Relaxed structures from a DFT study of Ga on As's site near the interface of HfO2 on GaAs(110)

They can include metastable forms and reference structures, such as a clean host or a free molecule. Learned potentials proposed many of the starting structures, and made any amorphous part.

A periodic cell (As47Ga49H4Hf39O78, charge +1, net moment 1 μB), relaxed in r2SCAN:
217
Lattice="11.3358 0 0 0 12.0234 0 -0.0142 0.5917 27.5038" pbc="T T T"
Ga 8.215 2.314 0.125
As 1.236 0.142 0.319
As 6.892 4.408 0.3
Ga 2.804 2.09 0.431
As 1.272 4.075 0.41
Ga 8.677 10.422 0.468
Ga 8.481 6.214 0.62
As 7.314 8.37 0.648
Ga 2.646 10.187 0.592
As 1.279 8.116 0.729
Ga 2.592 6.052 0.806
Ga 5.812 0.224 2.19
As 9.78 2.209 2.209
Ga 11.311 0.258 2.406
As 4.261 2.156 2.409
Ga 5.625 4.207 2.414
As 4.284 10.277 2.384
Ga 11.263 4.126 2.45
As 4.284 6.236 2.499
Ga 5.665 8.272 2.497
As 9.906 6.178 2.564
As 9.918 10.285 2.552
Ga 11.21 8.235 2.691
Ga 8.458 2.182 4.308
As 1.382 0.239 4.426
As 7.02 0.198 4.357
Ga 2.859 2.19 4.42
As 1.411 4.183 4.398
As 7.026 4.174 4.43
Ga 2.814 10.266 4.396
Ga 2.803 6.215 4.467
Ga 8.416 6.182 4.503
As 1.416 8.236 4.547
As 7.048 8.223 4.501
Ga 8.438 10.249 4.493
As 9.865 2.199 6.339
Ga 5.608 0.195 6.376
Ga 11.286 0.204 6.438
Ga 5.608 4.193 6.445
Ga 11.294 4.196 6.377
As 4.175 10.227 6.432
As 4.2 2.192 6.451
As 4.208 6.207 6.466
As 9.869 6.199 6.467
Ga 5.599 8.23 6.473
Ga 11.284 8.21 6.508
As 9.878 10.218 6.478
Ga 8.434 2.199 8.34
As 7.027 0.188 8.375
Ga 2.738 2.172 8.418
As 1.363 4.203 8.378
Ga 8.415 6.201 8.446
Ga 2.74 10.21 8.439
As 1.317 0.186 8.491
As 7.014 4.193 8.451
Ga 2.786 6.202 8.46
As 1.338 8.18 8.511
As 7.022 8.227 8.468
Ga 8.449 10.225 8.471
Ga 11.23 4.23 10.314
As 4.196 2.154 10.388
As 9.84 2.224 10.352
As 4.22 6.196 10.449
As 4.142 10.206 10.438
Ga 5.611 12.17 10.375
Ga 5.608 4.158 10.478
As 9.736 6.163 10.494
Ga 5.593 8.224 10.46
Ga 11.191 8.169 10.479
As 9.861 10.206 10.496
Ga 11.249 12.247 10.534
As 1.393 4.251 12.244
Ga 8.351 2.271 12.277
As 7.191 12.141 12.277
Ga 2.799 2.248 12.394
Ga 2.791 6.276 12.425
As 1.295 8.215 12.449
Ga 2.654 10.268 12.407
Ga 8.193 6.051 12.481
As 6.94 8.163 12.503
Ga 8.494 10.08 12.53
As 1.325 0.281 12.616
As 6.696 4.013 12.665
As 9.953 2.294 14.183
Ga 4.781 2.519 14.161
Ga 11.31 4.413 14.187
Ga 5.776 12.141 14.175
As 4.074 10.328 14.335
As 9.662 6.185 14.419
Ga 11.127 8.187 14.382
Ga 5.534 8.336 14.514
As 3.71 6.681 14.638
Ga 11.123 12.227 14.618
As 9.785 10.191 14.688
Ga 3.321 4.334 15.217
H 8.971 2.369 15.335
O 1.377 4.754 15.423
O 6.539 11.322 15.724
H 6.399 8.364 15.803
O 0.373 7.947 16.295
O 0.177 0.719 16.501
O 7.452 3.604 16.536
Hf 4.355 11.653 16.645
Hf 8.472 5.241 16.718
Hf 1.629 6.332 16.731
O 10.091 4.156 16.937
O 3.154 1.133 17.276
O 3.118 4.675 17.28
O 8.561 8.235 17.273
Hf 10.269 9.168 17.335
O 6.559 6.146 17.387
O 5.869 0.723 17.581
Hf 10.615 2.397 17.57
O 2.726 10.64 17.552
Hf 7.094 10.927 17.596
O 3.211 7.267 17.709
O 5.204 10.106 17.68
O 9.106 10.846 17.818
Hf 6.858 2.411 17.966
O 5.178 3.622 17.993
O 8.803 1.615 18.08
Hf 4.744 5.755 18.075
Hf 1.357 12.146 18.067
O 1.23 2.512 18.181
O 0.725 5.699 18.291
Hf 3.291 2.871 18.396
O 8.842 5.934 18.592
Hf 3.646 9.097 18.562
O 0.176 10.421 18.632
Hf 7.398 7.484 18.763
O 10.601 7.988 19.056
O 11.043 0.985 19.21
O 5.234 7.603 19.191
O 7.205 9.417 19.285
O 7.264 11.857 19.508
Hf 9.348 11.987 19.541
Hf 10.656 5.959 19.606
O 10.543 3.577 19.701
O 7.212 3.199 19.821
O 2.132 0.779 19.905
O 2.13 9.051 19.932
O 2.399 3.819 20.01
O 5.018 5.198 20.043
O 4.479 2.103 20.076
O 4.236 10.331 20.228
Hf 0.827 2.478 20.419
Hf 0.127 9.21 20.385
Hf 6.281 10.498 20.73
O 7.34 7.022 20.79
O 8.988 1.361 21.032
Hf 8.88 3.491 20.972
O 10.046 10.658 20.992
Hf 5.579 3.45 21.073
O 0.687 6.434 21.095
O 9.435 5.411 21.184
Hf 5.342 6.831 21.25
Hf 3.544 0.612 21.297
O 3.367 7.104 21.445
Hf 2.326 5.221 21.556
O 10.062 8.121 21.706
O 5.469 12.133 21.661
Hf 3.134 9.185 21.792
O 5.351 8.862 21.892
O 0.255 1.341 22.071
O 0.983 3.754 22.099
O 7.288 4.409 22.151
O 4.143 4.305 22.305
O 1.141 8.989 22.26
O 7.547 10.83 22.361
O 2.959 1.911 22.615
Hf 8.235 6.353 22.582
O 3.096 11.087 22.602
O 6 2.346 22.78
Hf 9.26 9.649 22.777
Hf 9.761 0.975 22.889
O 9.415 3.085 22.893
Hf 0.246 7.293 23.082
O 5.952 6.553 23.174
O 1.862 5.963 23.388
O 7.804 8.328 23.384
Hf 6.319 12.308 23.462
O 10.031 6.106 23.614
Hf 1.011 2.484 23.75
O 10.116 11.211 23.786
Hf 5.858 8.681 23.933
O 7.992 1.177 24.049
Hf 4.279 3.083 24.03
Hf 7.67 3.24 24.039
O 3.565 8.844 23.956
O 10.301 8.652 24.204
O 5.58 10.634 24.336
O 4.648 0.988 24.527
O 7.875 5.382 24.504
O 10.788 1.512 24.625
Hf 3.461 11.419 24.597
O 1.78 12.49 24.697
O 4.068 5.083 24.837
O 2.47 3.265 24.865
O 0.236 4.281 24.855
O 5.992 3.573 25.051
Hf 5.887 5.72 25.225
O 0.906 7.312 25.183
Hf 2.079 5.309 25.294
Hf 9.875 5.14 25.391
O 0.992 9.924 25.352
Hf 0.025 11.724 25.428
O 5.713 7.654 25.575
Hf 2.573 8.577 25.686
O 8.872 3.427 25.812
Hf 10.746 8.627 26.111
O 3.444 10.347 26.341
O 3.127 6.814 26.448
O 9.746 6.84 26.576
O 10.018 10.486 26.596
H 3.868 2.651 26.797
H 6.387 8.947 26.967
As 7.021 0.756 27.49

A periodic cell (As47Ga49H4Hf39O78, charge -1, net moment 1 μB), relaxed in r2SCAN:
217
Lattice="11.3358 0 0 0 12.0234 0 -0.0142 0.5917 27.5038" pbc="T T T"
Ga 8.217 2.314 0.109
As 1.248 0.136 0.31
As 6.894 4.411 0.282
Ga 2.829 2.079 0.427
As 1.307 4.069 0.416
Ga 8.686 10.418 0.47
Ga 8.492 6.204 0.617
As 7.327 8.361 0.64
Ga 2.656 10.181 0.584
As 1.287 8.112 0.72
Ga 2.611 6.056 0.802
Ga 5.836 0.216 2.194
As 9.796 2.204 2.192
Ga 11.332 0.254 2.4
As 4.284 2.147 2.403
Ga 11.288 4.115 2.446
Ga 5.647 4.201 2.408
As 4.302 10.27 2.372
As 4.304 6.231 2.494
Ga 5.686 8.265 2.495
As 9.935 10.279 2.547
As 9.928 6.168 2.551
Ga 11.229 8.229 2.688
Ga 8.489 2.175 4.306
As 1.404 0.23 4.414
As 7.05 0.189 4.352
Ga 2.888 2.179 4.421
As 1.433 4.17 4.393
As 7.051 4.165 4.417
Ga 2.841 10.258 4.394
Ga 2.824 6.203 4.469
Ga 8.446 6.171 4.497
As 1.439 8.228 4.538
As 7.074 8.212 4.493
Ga 8.467 10.239 4.499
As 9.894 2.186 6.334
Ga 5.643 0.188 6.379
Ga 11.323 0.194 6.443
As 4.228 2.179 6.444
Ga 5.642 4.177 6.446
Ga 11.329 4.181 6.387
As 9.904 6.188 6.45
As 4.212 10.219 6.418
As 4.232 6.188 6.461
Ga 5.622 8.209 6.47
Ga 11.316 8.202 6.512
As 9.905 10.208 6.479
Ga 2.804 2.163 8.447
Ga 8.464 2.187 8.351
As 1.407 4.181 8.373
As 7.041 4.178 8.442
Ga 8.455 6.178 8.438
Ga 2.788 10.21 8.438
As 7.054 12.195 8.376
Ga 2.822 6.185 8.477
As 1.393 8.182 8.494
As 7.039 8.193 8.457
Ga 8.456 10.192 8.47
As 1.357 12.202 8.478
As 9.879 2.191 10.345
Ga 11.292 4.189 10.332
As 4.221 2.165 10.42
As 9.845 6.164 10.431
As 4.182 10.198 10.439
Ga 5.627 12.189 10.386
Ga 5.685 4.153 10.528
As 4.252 6.171 10.461
Ga 5.619 8.208 10.473
Ga 11.257 8.167 10.469
As 9.857 10.163 10.483
Ga 11.249 12.182 10.508
Ga 8.375 2.349 12.273
As 1.44 4.14 12.252
As 7.201 12.2 12.288
Ga 8.301 6.046 12.364
Ga 2.805 6.173 12.446
As 1.351 8.155 12.445
Ga 2.702 10.216 12.431
Ga 2.891 2.115 12.493
As 6.996 8.138 12.488
Ga 8.476 10.109 12.529
As 1.319 12.223 12.526
As 6.814 4.143 12.675
As 10.001 2.266 14.185
Ga 0.012 4.394 14.181
Ga 5.773 12.025 14.178
As 9.696 6.169 14.38
Ga 11.152 8.165 14.361
As 4.108 10.183 14.364
Ga 5.54 8.198 14.489
Ga 4.02 1.842 14.62
Ga 11.193 12.196 14.573
As 3.771 6.471 14.652
As 9.827 10.175 14.671
H 9.021 2.305 15.347
Ga 3.308 4.128 15.303
O 1.36 4.723 15.468
O 6.694 11.276 15.661
H 6.435 8.243 15.761
O 0.384 7.957 16.298
O 0.194 0.699 16.51
O 7.453 3.624 16.517
Hf 4.282 11.742 16.598
Hf 8.482 5.253 16.69
Hf 1.642 6.331 16.703
O 10.078 4.15 16.956
O 8.574 8.198 17.248
Hf 10.26 9.167 17.311
O 3.071 4.742 17.393
O 6.566 6.145 17.389
O 5.885 0.72 17.517
Hf 10.599 2.366 17.527
O 2.651 10.627 17.496
Hf 7.054 10.938 17.538
O 3.163 1.067 17.58
O 5.174 10.12 17.606
O 3.221 7.317 17.666
O 9.077 10.826 17.817
Hf 6.837 2.427 17.92
O 5.166 3.637 18.005
O 8.778 1.615 18.061
Hf 4.731 5.794 18.058
Hf 1.334 12.138 18.108
O 1.201 2.511 18.206
O 0.711 5.738 18.284
Hf 3.26 2.93 18.403
Hf 3.618 9.146 18.492
O 8.832 5.923 18.59
Hf 7.402 7.484 18.742
O 0.138 10.419 18.651
O 10.571 7.987 19.061
O 10.988 1 19.201
O 5.225 7.602 19.184
O 7.178 9.413 19.267
O 7.235 11.869 19.506
Hf 9.306 11.979 19.518
Hf 10.641 5.949 19.588
O 10.518 3.594 19.721
O 7.184 3.189 19.807
O 2.11 9.056 19.913
O 2.01 0.718 20.016
O 2.354 3.809 20.039
O 4.968 5.204 20.045
O 4.42 2.115 20.101
O 4.216 10.345 20.191
Hf 0.782 2.474 20.424
Hf 0.102 9.212 20.37
Hf 6.257 10.512 20.692
O 7.324 7.025 20.781
O 8.962 1.364 21.033
Hf 8.85 3.491 20.956
O 10.012 10.657 20.991
Hf 5.553 3.46 21.052
O 0.661 6.427 21.102
O 9.407 5.413 21.184
Hf 5.321 6.85 21.216
Hf 3.505 0.625 21.3
O 3.344 7.106 21.45
Hf 2.304 5.221 21.559
O 10.036 8.12 21.711
O 5.437 12.131 21.655
Hf 3.114 9.189 21.75
O 5.323 8.875 21.873
O 0.217 1.349 22.094
O 0.961 3.753 22.12
O 7.257 4.413 22.141
O 4.113 4.29 22.309
O 1.123 8.991 22.251
O 7.522 10.834 22.349
O 2.926 1.905 22.646
Hf 8.215 6.358 22.562
O 3.084 11.077 22.598
O 5.976 2.348 22.771
Hf 9.235 9.657 22.765
Hf 9.73 0.981 22.885
O 9.386 3.091 22.889
Hf 0.228 7.299 23.068
O 5.925 6.56 23.157
O 1.839 5.965 23.391
O 7.781 8.334 23.372
Hf 6.298 12.304 23.441
O 10.012 6.112 23.608
Hf 0.989 2.484 23.755
O 10.092 11.215 23.785
Hf 5.832 8.685 23.91
O 3.551 8.842 23.945
O 7.962 1.182 24.047
Hf 4.253 3.08 24.025
Hf 7.636 3.241 24.016
O 10.279 8.658 24.203
O 5.564 10.634 24.331
O 4.634 0.984 24.525
O 7.85 5.383 24.486
O 10.763 1.513 24.636
Hf 3.447 11.416 24.584
O 1.762 12.485 24.696
O 4.046 5.087 24.827
O 2.449 3.268 24.878
O 0.214 4.286 24.869
O 5.968 3.58 25.045
Hf 5.865 5.729 25.196
O 0.893 7.317 25.18
Hf 2.061 5.311 25.292
O 0.982 9.923 25.344
Hf 9.845 5.141 25.371
Hf 0.008 11.725 25.418
O 5.702 7.661 25.561
Hf 2.565 8.577 25.669
O 8.847 3.425 25.796
Hf 10.741 8.624 26.1
O 3.438 10.343 26.329
O 3.122 6.818 26.437
O 9.745 6.831 26.566
O 10.017 10.486 26.595
H 3.883 2.632 26.784
H 6.406 8.93 26.953
As 7.031 0.749 27.488

A periodic cell (As47Ga49H4Hf39O78, charge -2), relaxed in r2SCAN:
217
Lattice="11.3358 0 0 0 12.0234 0 -0.0142 0.5917 27.5038" pbc="T T T"
As 7.055 0.114 0.003
Ga 8.213 2.276 0.074
As 1.253 0.112 0.303
As 6.899 4.371 0.285
Ga 2.833 2.054 0.433
As 1.333 4.042 0.434
Ga 8.7 10.373 0.477
Ga 8.511 6.153 0.625
Ga 2.656 10.15 0.561
As 1.293 8.079 0.726
As 7.345 8.312 0.652
Ga 2.633 6.03 0.784
Ga 5.855 0.19 2.206
As 9.819 2.182 2.195
Ga 0.025 0.236 2.401
As 4.307 2.124 2.415
Ga 5.674 4.177 2.415
As 4.316 10.243 2.364
Ga 11.324 4.086 2.459
As 4.326 6.209 2.497
Ga 5.708 8.241 2.505
As 9.957 6.139 2.566
As 9.965 10.254 2.556
Ga 11.261 8.202 2.699
Ga 8.531 2.165 4.31
As 1.441 0.218 4.425
As 7.089 0.178 4.362
Ga 2.931 2.167 4.442
As 1.47 4.158 4.422
As 7.087 4.154 4.432
Ga 2.881 10.246 4.401
Ga 2.865 6.191 4.485
Ga 8.485 6.16 4.512
As 7.11 8.201 4.506
Ga 8.508 10.228 4.51
As 1.475 8.215 4.557
As 9.943 2.188 6.348
Ga 5.702 0.188 6.392
Ga 0.044 4.183 6.425
As 4.263 10.221 6.432
Ga 0.042 0.195 6.461
As 4.277 2.178 6.473
Ga 5.691 4.178 6.462
As 4.278 6.19 6.49
As 9.949 6.189 6.474
Ga 0.031 8.205 6.538
Ga 5.675 8.212 6.49
As 9.955 10.21 6.492
Ga 8.528 2.196 8.368
As 1.454 4.195 8.427
As 7.123 12.201 8.387
As 1.425 0.19 8.496
Ga 2.865 2.183 8.486
As 7.101 4.191 8.465
Ga 2.869 6.199 8.513
Ga 8.513 6.202 8.468
As 1.455 8.204 8.522
As 7.098 8.212 8.483
Ga 2.863 10.221 8.467
Ga 8.542 10.199 8.503
As 9.969 2.217 10.354
Ga 0.045 4.23 10.426
As 9.941 6.211 10.45
Ga 5.681 12.222 10.376
As 4.246 2.176 10.487
Ga 5.668 4.181 10.49
As 4.285 6.208 10.518
Ga 0.047 8.185 10.54
Ga 5.694 8.22 10.509
As 4.249 10.216 10.477
As 9.949 10.185 10.525
Ga 0.01 12.207 10.539
Ga 8.45 2.285 12.255
As 7.169 12.227 12.316
As 1.536 4.177 12.354
Ga 8.505 6.205 12.434
As 7.059 4.247 12.51
As 1.487 8.148 12.544
As 7.053 8.194 12.536
Ga 2.775 10.239 12.493
Ga 8.493 10.165 12.52
Ga 2.978 2.178 12.649
Ga 2.982 6.154 12.631
As 1.399 12.254 12.566
Ga 5.546 12.267 14.097
As 10.053 2.271 14.17
Ga 0.185 4.324 14.336
Ga 11.21 8.254 14.391
As 4.128 10.236 14.439
As 9.9 6.164 14.468
Ga 11.167 12.13 14.515
Ga 5.653 4.082 14.604
Ga 5.583 8.282 14.561
As 9.76 10.167 14.647
As 4.264 6.214 14.741
Ga 4.131 2.195 14.753
H 8.995 2.305 15.27
O 6.566 11.665 15.587
O 1.443 4.464 15.766
H 6.548 8.446 15.777
O 7.119 4.069 16.095
O 0.44 8.156 16.295
O 0.096 0.582 16.396
Hf 4.26 11.943 16.645
Hf 8.42 5.562 16.733
Hf 1.63 6.375 16.692
O 9.595 4.004 17.032
Hf 2.72 3.25 17.053
O 8.658 7.881 17.198
Hf 10.298 2.209 17.319
Hf 10.216 9.08 17.357
Hf 7.181 11.63 17.39
O 5.697 1.107 17.548
O 2.967 1.21 17.459
O 8.359 1.452 17.523
O 6.52 6.233 17.475
O 3.216 7.568 17.546
O 2.667 10.757 17.517
Hf 6.578 2.851 17.649
O 4.792 3.787 17.64
O 2.779 5.151 17.791
O 5.332 10.485 17.76
O 8.976 10.724 17.777
O 0.262 5.853 17.924
O 0.946 2.543 17.952
Hf 4.607 5.953 18.049
Hf 1.254 12.209 18.06
Hf 3.695 9.316 18.473
O 8.729 5.893 18.735
O 0.007 10.449 18.726
Hf 7.418 7.53 18.899
O 10.735 1.005 18.989
O 10.533 7.975 19.091
O 5.236 7.751 19.227
O 7.275 11.821 19.519
O 7.102 3.284 19.586
Hf 10.589 5.864 19.593
Hf 9.352 11.71 19.596
O 10.447 3.62 19.714
O 7.63 9.274 19.81
O 2.126 9.075 19.869
O 1.87 0.716 19.961
O 2.178 3.845 19.976
O 4.923 5.224 19.968
O 4.504 1.976 20.228
O 4.184 10.391 20.219
Hf 0.761 2.523 20.314
Hf 0.135 9.148 20.39
Hf 6.273 10.497 20.648
O 7.237 6.839 20.817
O 8.945 1.298 20.923
Hf 8.765 3.442 20.877
Hf 5.479 3.432 20.969
O 0.636 6.406 21.03
O 10.118 10.634 21.11
Hf 3.47 0.592 21.204
O 9.377 5.345 21.221
Hf 5.247 6.794 21.244
O 3.281 7.07 21.427
Hf 2.265 5.141 21.485
O 10.034 8.076 21.714
Hf 3.114 9.166 21.731
O 5.377 12.007 21.727
O 5.284 8.829 21.874
O 0.172 1.329 22.021
O 0.914 3.711 22.113
O 7.21 4.333 22.101
O 4.078 4.257 22.252
O 1.133 8.918 22.254
O 7.543 10.847 22.342
O 2.895 1.835 22.631
Hf 8.168 6.271 22.567
O 3.032 11.034 22.589
O 5.957 2.298 22.745
Hf 9.702 0.924 22.805
O 9.319 3.011 22.807
Hf 9.19 9.594 22.763
Hf 0.199 7.241 23.053
O 5.861 6.497 23.174
O 7.734 8.271 23.344
O 1.778 5.91 23.364
Hf 6.277 12.257 23.444
O 9.982 6.065 23.618
Hf 0.985 2.403 23.686
O 10.051 11.165 23.789
Hf 5.796 8.643 23.91
O 3.539 8.796 23.944
O 7.954 1.139 24.03
Hf 4.224 3.025 23.97
Hf 7.589 3.172 23.957
O 10.231 8.605 24.21
O 5.558 10.583 24.354
O 4.606 0.95 24.535
O 7.81 5.312 24.468
Hf 3.425 11.385 24.546
O 10.741 1.466 24.572
O 1.725 12.423 24.689
O 2.423 3.216 24.843
O 4.009 5.039 24.786
O 0.183 4.243 24.895
O 5.931 3.53 25.021
Hf 2.025 5.258 25.246
Hf 5.824 5.674 25.171
O 0.87 7.281 25.174
O 0.943 9.874 25.346
Hf 9.812 5.086 25.364
Hf 11.296 11.687 25.376
O 5.707 7.61 25.567
Hf 2.54 8.537 25.647
O 8.822 3.366 25.784
Hf 10.726 8.581 26.09
O 3.406 10.307 26.311
O 3.107 6.777 26.418
O 9.739 6.774 26.577
O 10 10.445 26.605
H 3.888 2.622 26.798
H 6.424 8.86 26.964

A periodic cell (As47Ga49H4Hf39O78, charge -2), relaxed in r2SCAN:
217
Lattice="11.3358 0 0 0 12.0234 0 -0.0142 0.5917 27.5038" pbc="T T T"
Ga 8.211 2.271 0.086
As 1.241 0.099 0.303
As 6.89 4.367 0.272
Ga 2.82 2.045 0.431
As 1.308 4.037 0.408
Ga 8.695 10.368 0.467
Ga 8.499 6.156 0.606
As 7.332 8.316 0.642
Ga 2.653 10.144 0.567
As 1.283 8.071 0.709
Ga 2.618 6.021 0.781
Ga 5.839 0.189 2.2
As 9.801 2.178 2.19
Ga 0.005 0.229 2.401
As 4.283 2.12 2.413
Ga 11.3 4.087 2.446
Ga 5.653 4.174 2.405
As 4.298 10.242 2.368
As 4.303 6.204 2.493
Ga 5.688 8.238 2.496
As 9.946 10.249 2.55
As 9.935 6.14 2.55
Ga 11.244 8.198 2.688
Ga 8.5 2.162 4.307
As 1.411 0.217 4.425
As 7.059 0.175 4.357
Ga 2.903 2.164 4.448
As 1.443 4.157 4.402
As 7.057 4.151 4.42
Ga 2.851 10.245 4.404
Ga 2.838 6.19 4.484
Ga 8.455 6.157 4.5
As 7.081 8.199 4.494
Ga 8.48 10.225 4.505
As 1.446 8.213 4.551
As 9.901 2.188 6.343
Ga 5.666 0.186 6.393
Ga 0.006 4.182 6.401
As 4.224 10.221 6.432
Ga -0.001 0.198 6.461
As 4.242 2.175 6.48
Ga 5.657 4.174 6.455
As 4.247 6.189 6.484
As 9.909 6.187 6.462
Ga 5.639 8.214 6.478
Ga 11.326 8.202 6.534
As 9.915 10.209 6.493
Ga 8.48 2.194 8.37
As 1.423 4.194 8.386
As 7.071 12.201 8.395
As 1.374 0.196 8.495
Ga 2.829 2.177 8.508
As 7.052 4.188 8.46
Ga 2.833 6.198 8.51
Ga 8.464 6.2 8.459
As 1.413 8.198 8.515
As 7.049 8.215 8.471
Ga 2.804 10.229 8.464
Ga 8.496 10.202 8.511
As 9.926 2.22 10.346
Ga 0.008 4.228 10.37
As 9.879 6.199 10.44
Ga 5.625 12.229 10.395
As 4.169 2.173 10.542
Ga 5.597 4.165 10.481
As 4.232 6.21 10.523
Ga -0.003 8.169 10.534
Ga 5.603 8.252 10.472
As 4.163 10.238 10.483
As 9.927 10.182 10.52
Ga 11.307 12.217 10.556
Ga 8.419 2.287 12.262
As 1.464 4.169 12.307
As 7.168 12.214 12.301
Ga 8.322 6.217 12.352
As 6.961 4.213 12.5
As 1.424 8.134 12.545
As 6.977 8.244 12.469
Ga 2.697 10.24 12.529
Ga 8.49 10.162 12.525
Ga 2.912 6.143 12.648
As 1.339 12.27 12.606
Ga 2.926 2.18 12.785
Ga 11.268 4.479 14.122
Ga 5.543 12.322 14.07
As 9.979 2.307 14.205
As 9.639 6.248 14.386
Ga 11.161 8.19 14.4
As 4.126 10.255 14.418
Ga 5.564 8.285 14.513
Ga 5.545 4.088 14.622
Ga 11.145 12.204 14.602
As 4.232 6.242 14.735
As 9.78 10.186 14.681
Ga 4.076 2.173 14.923
H 8.907 2.36 15.273
O 1.067 4.996 15.448
O 6.516 11.588 15.602
H 6.557 8.453 15.71
O 7.04 4.17 16.02
O 0.422 7.999 16.293
O 0.135 0.671 16.505
Hf 4.375 11.923 16.615
Hf 8.35 5.603 16.713
Hf 1.642 6.241 16.746
O 8.682 7.918 17.206
O 9.169 3.828 17.266
Hf 10.272 9.067 17.308
O 2.708 10.665 17.444
Hf 7.244 11.589 17.372
O 5.923 1.189 17.46
O 6.556 6.335 17.454
Hf 10.442 2.294 17.578
Hf 6.985 2.854 17.611
O 2.977 4.9 17.599
O 8.585 1.309 17.679
O 3.281 7.476 17.671
O 3.189 1.007 17.787
O 5.423 10.489 17.845
O 9.014 10.657 17.823
O 5.18 3.783 17.984
Hf 4.677 5.944 18.029
O 0.389 5.582 18.092
Hf 1.322 12.136 18.089
O 1.143 2.422 18.17
Hf 3.266 2.989 18.274
Hf 3.723 9.297 18.471
O 8.766 5.95 18.722
O 0.093 10.407 18.684
Hf 7.478 7.585 18.916
O 10.636 7.94 19.048
O 10.834 0.946 19.119
O 5.328 7.793 19.262
O 7.29 11.817 19.505
Hf 10.599 5.922 19.612
Hf 9.351 11.704 19.59
O 7.227 3.216 19.66
O 10.478 3.482 19.665
O 2.168 9.053 19.874
O 7.73 9.284 19.905
O 2.313 3.759 19.98
O 4.909 5.269 20.013
O 1.88 0.609 20.061
O 4.364 2.12 20.067
O 4.182 10.398 20.227
Hf 0.777 2.416 20.395
Hf 0.181 9.143 20.365
Hf 6.282 10.492 20.594
O 7.295 6.815 20.815
Hf 8.837 3.398 20.919
Hf 5.554 3.459 20.907
O 8.965 1.263 20.978
O 0.703 6.398 21.037
O 10.16 10.605 21.082
Hf 3.509 0.57 21.215
O 9.458 5.29 21.226
Hf 5.303 6.849 21.243
Hf 2.323 5.162 21.507
O 3.324 7.079 21.466
O 5.446 12.087 21.612
O 10.061 8.032 21.681
Hf 3.136 9.171 21.741
O 5.311 8.862 21.884
O 0.178 1.311 22.077
O 0.965 3.699 22.079
O 7.258 4.337 22.106
O 4.125 4.245 22.229
O 1.154 8.925 22.245
O 7.557 10.853 22.33
O 2.913 1.837 22.59
Hf 8.218 6.257 22.56
O 3.089 11.052 22.595
O 5.971 2.314 22.682
Hf 9.213 9.581 22.72
Hf 9.697 0.901 22.857
O 9.362 3 22.862
Hf 0.231 7.234 23.04
O 5.9 6.511 23.168
O 7.767 8.266 23.332
O 1.815 5.883 23.353
Hf 6.295 12.262 23.385
O 10.023 6.049 23.617
Hf 0.981 2.414 23.72
O 10.056 11.142 23.793
Hf 4.251 3.033 23.928
Hf 5.835 8.656 23.91
O 3.563 8.807 23.948
O 7.939 1.141 24.041
Hf 7.609 3.183 23.968
O 10.269 8.597 24.17
O 5.576 10.604 24.322
O 4.632 0.96 24.486
O 7.841 5.317 24.469
O 10.749 1.448 24.61
Hf 3.452 11.396 24.562
O 1.746 12.434 24.682
O 2.459 3.213 24.823
O 4.032 5.048 24.764
O 0.212 4.213 24.866
O 5.941 3.531 24.999
Hf 5.845 5.683 25.165
O 0.901 7.267 25.152
Hf 2.059 5.251 25.253
O 0.969 9.866 25.329
Hf 9.843 5.072 25.366
Hf 11.321 11.67 25.389
O 5.717 7.617 25.558
Hf 2.565 8.537 25.652
O 8.834 3.367 25.785
Hf 10.738 8.569 26.064
O 3.427 10.311 26.315
O 3.124 6.768 26.416
O 9.745 6.774 26.555
O 10.011 10.423 26.59
H 3.872 2.608 26.794
H 6.412 8.884 26.954
As 7.033 0.703 27.496
